ωB97M-V//ωB97X-D3(BJ) predicts that gaseous GeMe2(NiPr2) (name: (diisopropylamido)dimethylgermanium) (remark: not checked against measurements) has an adiabatic ionization potential of 5.47 eV.